We ran harmonic transition-state theory on RPBE//rev-vdW-DF2 on the reaction RuO3(OH)* → RuO4* + H* on Al-terminated RuAl(100) and found that its log₁₀ of the forward rate constant kf (s⁻¹) at 200 °C is -4.3, its log₁₀ of the forward rate constant kf (s⁻¹) at 300 °C is -1.4 and its log₁₀ of the forward rate constant kf (s⁻¹) at 400 °C is 0.7.
When the reaction Ru(cod)* → Ru(cyclo[CCH2CH2CHCHCH2CH2CH])* + H* on Ru(0001) (cod: 1,5-cyclooctadiene) is calculated with harmonic transition-state theory on r2SCAN+rVV10//rev-vdW-DF2 (remark: the same calculation in rev-vdW-DF2 missed its lab check on barriers), the log₁₀ of the forward rate constant kf (s⁻¹) at 200 °C is 11.7, the log₁₀ of the forward rate constant kf (s⁻¹) at 300 °C is 11.9, the log₁₀ of the forward rate constant kf (s⁻¹) at 400 °C is 12.0 and the log10(k_rev/s⁻¹) at 300 °C, per site at unit coverages is 6.4.
When the reaction CH3C(O)CHCHCHC* + O* → CH2C(O)CHCHCHC* + OH* on Rh(211) is calculated with harmonic transition-state theory on RPBE//rev-vdW-DF2 (remark: the barrier may be too low, as DFT didn't follow the whole path), the lg(kf/s⁻¹) at 200 °C, site-normalised, unit coverages is -3.3, the lg(kf/s⁻¹) at 300 °C, site-normalised, unit coverages is -0.6, the lg(kf/s⁻¹) at 400 °C, site-normalised, unit coverages is 1.4 and the log10(k_rev/s⁻¹) at 300 °C, per site at unit coverages is 1.5.
When COOH(ads) → CO2(ads) + H(ads) on TiN(100) with mixed N/Ti termination is calculated with harmonic transition-state theory on r2SCAN+rVV10//rev-vdW-DF2 (remark: the same calculation in rev-vdW-DF2 missed its lab check on barriers), the log₁₀ of the forward rate constant kf (s⁻¹) at 200 °C is 1.9, the log₁₀ of the forward rate constant kf (s⁻¹) at 300 °C is 3.6, the log₁₀ of the forward rate constant kf (s⁻¹) at 400 °C is 4.9 and the log10(k_rev/s⁻¹) at 300 °C, per site at unit coverages is 1.9.
When the bond scission of adsorbed BHCl that gives BCl* and H* on cobalt (0001) is calculated with harmonic transition-state theory on r2SCAN+rVV10//rev-vdW-DF2 (remark: the same calculation in rev-vdW-DF2 missed its lab check on barriers), the log₁₀ of the forward rate constant kf (s⁻¹) at 200 °C is 12.6, the log₁₀ of the forward rate constant kf (s⁻¹) at 300 °C is 12.7, the log₁₀ of the forward rate constant kf (s⁻¹) at 400 °C is 12.8 and the log10(k_rev/s⁻¹) at 300 °C, per site at unit coverages is 10.8.
When the reaction CHC(C)CH* → CHCC* + CH* on Mo(111) is calculated with harmonic transition-state theory on r2SCAN+rVV10//rev-vdW-DF2 (remark: the same calculation in rev-vdW-DF2 missed its lab check on barriers; the barrier may be too low, as DFT didn't follow the whole path), the log₁₀ of the forward rate constant kf (s⁻¹) at 200 °C is 5.5, the log₁₀ of the forward rate constant kf (s⁻¹) at 300 °C is 6.9, the log₁₀ of the forward rate constant kf (s⁻¹) at 400 °C is 7.9 and the log10(k_rev/s⁻¹) at 300 °C, per site at unit coverages is 2.9.
We ran harmonic transition-state theory on rev-vdW-DF2 on *SiF2 → *SiF + *F on Mo5Si3(110) (Si-terminated) (remark: this method missed its lab check on barriers) and found that its log₁₀ of the forward rate constant kf (s⁻¹) at 200 °C is 2.4, its log₁₀ of the forward rate constant kf (s⁻¹) at 300 °C is 4.1, its log₁₀ of the forward rate constant kf (s⁻¹) at 400 °C is 5.3, its log10(k_rev/s⁻¹) at 300 °C, per site at unit coverages is 8.3 and its log10 of the reactive sticking coefficient at 300 °C is 0.0.
When the elementary step Ir(CH2CHCH2)(CO)3* → Ir(CO)3* + CH2CHCH2* on Si-terminated IrSi(011) (b < a < c setting) is calculated with harmonic transition-state theory on optB88-vdW//rev-vdW-DF2 (remark: the same calculation in rev-vdW-DF2 missed its lab check on barriers), the log₁₀ of the forward rate constant kf (s⁻¹) at 200 °C is 11.4, the log₁₀ of the forward rate constant kf (s⁻¹) at 300 °C is 11.8, the log₁₀ of the forward rate constant kf (s⁻¹) at 400 °C is 12.1, the log10(k_rev/s⁻¹) at 300 °C, per site at unit coverages is 3.9 and the log10 of the reactive sticking coefficient at 300 °C is 0.0.
We ran harmonic transition-state theory on RPBE//rev-vdW-DF2 on the surface step Al(Me-amd)(CH3)2(ads) → Al(Me-amd)(CH3)(ads) + CH3(ads) on the Al/Co termination of CoAl(110) (Me-amd: N,N'-dimethylacetamidinate) (remark: a bond is so stretched that an adsorbate may be little more than its pieces) and found that its log₁₀ of the forward rate constant kf (s⁻¹) at 200 °C is 11.0, its log₁₀ of the forward rate constant kf (s⁻¹) at 300 °C is 11.4 and its log₁₀ of the forward rate constant kf (s⁻¹) at 400 °C is 11.8.
When SiBr3CH3* → SiBr2CH3* + Br* on the Si-terminated tetragonal MoSi2(112) surface is calculated with harmonic transition-state theory on RPBE//rev-vdW-DF2 (remark: the reactant is unbound in this method, so this means little), the log₁₀ of the forward rate constant kf (s⁻¹) at 200 °C is 3.7, the log₁₀ of the forward rate constant kf (s⁻¹) at 300 °C is 5.2 and the log₁₀ of the forward rate constant kf (s⁻¹) at 400 °C is 6.3.
When the reaction AlH(CH3)2* + ScI3* → AlH(CH3)2I* + ScI2* on Al/Sc-terminated Al3Sc(111) is calculated with harmonic transition-state theory on rev-vdW-DF2 (remark: this method missed its lab check on barriers; the saddle is only one stage's, and another may be higher; DFT didn't follow the whole path), the lg(kf/s⁻¹) at 200 °C, site-normalised, unit coverages is 2.9, the lg(kf/s⁻¹) at 300 °C, site-normalised, unit coverages is 4.8, the lg(kf/s⁻¹) at 400 °C, site-normalised, unit coverages is 5.9 and the log10(k_rev/s⁻¹) at 300 °C, per site at unit coverages is 13.1.
When the reaction Ir(EtCp)(chd)* → Ir(cyclo[C(CHCH3)CHCHCHCH])(chd)* + H* on Ir(111) precovered with 5.0 O per nm² (1.61 nm² cell, chd: 1,3-cyclohexadiene) is calculated with harmonic transition-state theory on optB88-vdW//rev-vdW-DF2 (remark: the same calculation in rev-vdW-DF2 missed its lab check on clean surfaces' barriers; an adsorbed state may be short-lived; may be too fast, as any rise to the separated fragments isn't counted), the log₁₀ of the forward rate constant kf (s⁻¹) at 200 °C is 5.5, the log₁₀ of the forward rate constant kf (s⁻¹) at 300 °C is 6.8 and the log₁₀ of the forward rate constant kf (s⁻¹) at 400 °C is 7.7.